thermal atomic layer deposition of ZrAl₃ on the Al-terminated (110) surface of D0₂₃ ZrAl₃ using sequential ZrF₄, Al(CH₃)₂Cl and H₂ pulses, doses: 10 Pa for 2 s then 100 Pa for 10 s then 100 Pa for 10 s, with 5 s purges by a mean-field microkinetic model on r2SCAN+rVV10//rev-vdW-DF2 (worse than guessing on published processes) (remark: this model missed its lab check; saturation is unsure, as dense layers rebuild the surface; no growth of ZrAl3, with solid AlF3 favoured; that may be false, as this functional puts deposition too far uphill) => net growth per cycle (GPC) of Al at 100 °C 0.00 atoms/nm², net growth per cycle (GPC) of Zr at 100 °C 0.00 atoms/nm²
thermal ALD of Ni2Al3 on Al-terminated Ni2Al3(10-11) from NiCp(NO), then AlI3, then H2, doses: 10 Pa for 2 s then 100 Pa for 10 s then 100 Pa for 10 s, with 5 s purges by a mean-field microkinetic model on r2SCAN+rVV10//rev-vdW-DF2 (worse than guessing on published processes) (remark: this model missed its lab check; growth from the precursor alone may be false; the model has no sink for the precursor's carbon, so any that stays limits growth; saturation is unsure, as dense layers rebuild the surface; no growth of Ni2Al3, with solid AlN favoured; that may be false, as this functional puts deposition too far uphill) => net growth per cycle (GPC) of Al at 100 °C 0.00 atoms/nm², net growth per cycle (GPC) of Ni at 100 °C 0.00 atoms/nm², net growth per cycle (GPC) of Al at 200 °C 0.00 atoms/nm², net growth per cycle (GPC) of Ni at 200 °C 0.00 atoms/nm², net growth per cycle (GPC) of Al at 300 °C 0.00 atoms/nm², net growth per cycle (GPC) of Ni at 300 °C 0.00 atoms/nm²
thermal atomic layer deposition of NiAl from sequential pulses of NiCl₂, Al(N(CH₃)₂)3 and H₂ on the Al-terminated NiAl(100) surface, doses: 10 Pa for 2 s then 100 Pa for 10 s then 100 Pa for 10 s, with 5 s purges by a mean-field microkinetic model on optB88-vdW//rev-vdW-DF2 (worse than guessing on published processes) (remark: this model missed its lab check; growth may be false or begin too cold, as the functionals may put it too far downhill; growth from the precursor alone may be false; saturation is unsure, as dense layers rebuild the surface; self-limited growth, off the film's composition, with solid C favoured) => net growth per cycle (GPC) of Al at 100 °C 0.00 atoms/nm², net growth per cycle (GPC) of Ni at 100 °C 3.6 atoms/nm²